DFT results

With rev-vdW-DF2, we obtain for ring fragment cyclo[C(CH2CH3)(SiI3)CHCHCHCH] adsorbed on the Si-terminated CoSi2(111) facet (remark: this method missed its lab check) an adsorption energy (negative values indicate binding) of -0.80 eV and a ΔE_f [CH4(g)/SiH4(g)/HI(g)/H2(g) reference] of 4.20 eV. Calculations on MoOI4 surface species on an MoSi2(112) slab (tetragonal, Si-terminated) with rev-vdW-DF2 (remark: this method missed its lab check; the surface itself rearranges; some starts fell apart, so it may be short-lived) yield an adsorption energy (negative values indicate binding) of -4.10 eV and a formation energy referenced to solid Mo and gas-phase HI, H2O and H2 of -5.08 eV. With rev-vdW-DF2, we obtain for CuCl on Al-terminated θ-CuAl2(001) (remark: this method missed its lab check; some starts fell apart, so it may be short-lived) an adsorption energy (negative values indicate binding) of -3.32 eV and a ΔE_f (vs. Cu(s), HCl(g), H2(g)) of -1.24 eV. With vdW-DF2, we obtain for NH2 adsorbed on the clean Ir(111) surface (intact molecule, surface coverage 0.98 nm^-2) (remark: the same calculation in r2SCAN+rVV10 missed its lab check) an E_ads (negative for stable adsorption) of -2.39 eV. With HSE06-D3//r2SCAN+rVV10, we obtain for SO2 on H-terminated Si0.5Ge0.5(100)-(2×1), with one H per dimer atom (intact molecule, surface coverage 0.82 nm^-2) (remark: not checked against measurements; one random arrangement of the alloy) an E_ads (negative for stable adsorption) of -0.30 eV. Calculations on SiMe3(NEt2) adsorbed on amorphous SiO2 with 2.1 OSiMe3 and 2.1 OH per nm² (intact molecule, surface coverage 0.69 nm^-2) with HSE06-D3//r2SCAN+rVV10 (remark: not checked against measurements; one small patch, and a learned potential made the glass; the surface is metastable, as it has a lower form) yield an E_ads (negative for stable adsorption) of -0.74 eV. With optB88-vdW//rev-vdW-DF2, we obtain for Al(iPr-amd)Cl2 on the Al/Co-terminated CoAl(110) surface (iPr-amd: N,N'-diisopropylacetamidinate) (remark: the same calculation in rev-vdW-DF2 missed its lab check; the program warned about an electronic state) an adsorption energy (negative values indicate binding) of -1.60 eV and a formation energy (reference states: Al(s), CH4(g), NH3(g), HCl(g), H2(g)) of 1.04 eV. Calculations on MgCp2 adsorbed on bare Co(0001) (intact molecule, surface coverage 1.19 nm^-2) with rev-vdW-DF2 (remark: the same calculation in r2SCAN+rVV10 missed its lab check; partly dissociated, with a bond stretched by over 18%; at best metastable, as a reacted form is lower in r2SCAN+rVV10) yield an E_ads (negative for stable adsorption) of -1.42 eV. Calculations on the ClF3/monoclinic HfO2(-111) adsorption system, bare surface (intact molecule, surface coverage 0.76 nm^-2) with rev-vdW-DF2//r2SCAN+rVV10 (remark: not checked against measurements; at best metastable, as a reacted form is lower in r2SCAN+rVV10) yield an E_ads (negative for stable adsorption) of -1.70 eV. Calculations on SiMe4 adsorbed on bare Cu(111) (intact molecule, surface coverage 1.14 nm^-2) with rev-vdW-DF2 (remark: the same calculation in r2SCAN+rVV10 missed its lab check) yield an E_ads (negative for stable adsorption) of -0.37 eV. Calculations on SiH3(NMe2) adsorbed on fluorinated anatase TiO2(101), with 5.2 terminal F and 5.2 bridging F per nm² (intact molecule, surface coverage 0.86 nm^-2) with r2SCAN+rVV10 (remark: not checked against measurements; the gap nearly closes, so it's sensitive to the cell and method) yield an E_ads (negative for stable adsorption) of -0.63 eV. Calculations on HNMe2 adsorbed on Si(100)-(2×1), with one NH2 and one H on each dimer, and every NH2 on the same side of the row (intact molecule, surface coverage 0.85 nm^-2) with RPBE-D3//r2SCAN+rVV10 (remark: not checked against measurements) yield an E_ads (negative for stable adsorption) of -0.49 eV. Calculations on CH3C(CH3)O adsorbed on Si/Ti-terminated C54-TiSi2(131) (axes a < b < c) with rev-vdW-DF2 (remark: this method missed its lab check) yield an adsorption energy (negative values indicate binding) of -2.02 eV and a formation energy taking CH4(g), H2O(g) and H2(g) as reference states of 0.84 eV. Calculations on CH3CH(CH3)NH2 adsorbed on Ni/Si-terminated NiSi(010) (axes b < a < c) with rev-vdW-DF2 (remark: this method missed its lab check) yield an adsorption energy (negative values indicate binding) of -1.54 eV and a formation energy taking CH4(g), NH3(g) and H2(g) as reference states of 0.54 eV. Calculations on AlMe2Cl adsorbed on GaN(10-10), with one NH2 on each top Ga and one H on each top N (intact molecule, surface coverage 1.01 nm^-2) with r2SCAN+rVV10 (remark: not checked against measurements; counts from the monomer, though the vapour can be largely dimers) yield an E_ads (negative for stable adsorption) of -1.99 eV. Calculations on adsorbed NHNH on Hf/N-terminated HfN(100) with r2SCAN+rVV10//rev-vdW-DF2 (remark: the same calculation in rev-vdW-DF2 missed its lab check; the program warned about an electronic state) yield an adsorption energy (negative values indicate binding) of -3.50 eV and a ΔE_form (ref. NH3(g) and H2(g)) of 0.08 eV. Calculations on CH4 on the 2×1 reconstructed Ge(100) surface terminated by one Cl per dimer atom (intact molecule, surface coverage 0.78 nm^-2) with r2SCAN+rVV10 (remark: not checked against measurements) yield an E_ads (negative for stable adsorption) of -0.11 eV. Calculations on RuF5 adsorbed on the Ru (0001) facet with optB88-vdW//rev-vdW-DF2 (remark: the same calculation in rev-vdW-DF2 missed its lab check) yield an adsorption energy (negative values indicate binding) of -4.51 eV and a ΔE_f (vs. Ru(s), HF(g), H2(g)) of -0.50 eV. With RPBE//rev-vdW-DF2, we obtain for CO on the Si-terminated IrSi(011) surface (axes b < a < c) (remark: the same calculation in rev-vdW-DF2 missed its lab check) an adsorption energy (negative values indicate binding) of -1.07 eV and a formation energy taking CH4(g), H2O(g) and H2(g) as reference states of 1.64 eV. Calculations on HI on Mo(110) with 8.9 preadsorbed Cl atoms per nm² (simulation cell of 1.12 nm² in the surface plane) with r2SCAN+rVV10//rev-vdW-DF2 (remark: the same calculation in rev-vdW-DF2 missed its lab check on clean surfaces) yield an adsorption energy (negative values indicate binding) of -0.24 eV. Calculations on CF4 on NH-covered TiN(111) (θ = 1 ML NH, next-layer N sites) (intact molecule, surface coverage 1.08 nm^-2) with rev-vdW-DF2 (remark: not checked against measurements; an idealized termination) yield an E_ads (negative for stable adsorption) of -0.15 eV. Calculations on GaEt3 adsorbed on hydroxylated bixbyite In2O3(111), with 3.4 bridging OH per nm² (coverage 0.56 per nm², intact) with HSE06-D3//r2SCAN+rVV10 (remark: not checked against measurements; at best metastable, as a reacted form is lower in r2SCAN+rVV10) yield an E_ads (negative for stable adsorption) of -1.72 eV. Calculations on CF adsorbed on bare RuAl(110) (coverage 1.00 per nm², intact) with vdW-DF2 (remark: the same calculation in r2SCAN+rVV10 missed its lab check; at best metastable, as a reacted form is lower in r2SCAN+rVV10) yield an E_ads (negative for stable adsorption) of -4.28 eV. With RPBE//rev-vdW-DF2, we obtain for atomic Br adsorbed on W(110) (remark: the same calculation in rev-vdW-DF2 missed its lab check) an adsorption energy (negative values indicate binding) of -3.30 eV and a ΔE_form (ref. HBr(g) and H2(g)) of -1.71 eV. With r2SCAN+rVV10, we obtain for adsorbed W(CO)6 on a hydroxylated wurtzite ZnO(10-10) slab with 3.0 terminal OH, 3.0 bridging OH and 3.0 H2O per square nanometre (intact molecule, surface coverage 0.75 nm^-2) (remark: not checked against measurements) an E_ads (negative for stable adsorption) of -0.58 eV. With RPBE-D3//r2SCAN+rVV10, we obtain for MoOCl4 on C(100)-(2×1):H with one H per dimer carbon (intact molecule, surface coverage 0.99 nm^-2) (remark: not checked against measurements; the gap nearly closes, so it's sensitive to the cell and method) an E_ads (negative for stable adsorption) of -0.92 eV. Calculations on EtSH adsorbed on fluorinated bixbyite Y2O3(111), with 3.1 bridging F per nm² (intact molecule, surface coverage 0.52 nm^-2) with RPBE-D3//r2SCAN+rVV10 (remark: not checked against measurements; at best metastable, as a reacted form is lower in r2SCAN+rVV10) yield an E_ads (negative for stable adsorption) of -0.83 eV. With r2SCAN+rVV10, we obtain for H2O2 adsorbed on bare monoclinic ZrO2(-111) (coverage 0.75 per nm², intact) (remark: at best metastable, as a reacted form is lower in r2SCAN+rVV10) an E_ads (negative for stable adsorption) of -1.50 eV. Calculations on HF adsorbed on a fluorinated α-Al2O3(0001) surface bearing 5.1 terminal F/nm² and 5.1 bridging F/nm² (intact molecule, surface coverage 0.73 nm^-2) with ωB97M-V//r2SCAN+rVV10 (remark: not checked against measurements; a bond of the surface opens) yield an E_ads (negative for stable adsorption) of -0.80 eV. Calculations on AlMe2Cl adsorbed on fluorinated MgO(111), with 13.1 bridging F per nm² (coverage 1.09 per nm², intact) with HSE06-D3//r2SCAN+rVV10 (remark: not checked against measurements; counts from the monomer, though the vapour can be largely dimers) yield an E_ads (negative for stable adsorption) of -0.68 eV. With rev-vdW-DF2, we obtain for HCN on Si-terminated NbSi2(10-12) (remark: this method missed its lab check) an adsorption energy (negative values indicate binding) of -2.18 eV and a formation energy taking CH4(g), NH3(g) and H2(g) as reference states of 1.03 eV. With HSE06-D3//r2SCAN+rVV10, we obtain for SiCl4 adsorbed on fluorinated hexagonal La2O3(0001), with 15.0 F per nm² (intact molecule, surface coverage 0.83 nm^-2) (remark: not checked against measurements; one of several forms of this termination; the surface is metastable, as it has a lower form) an E_ads (negative for stable adsorption) of -0.75 eV.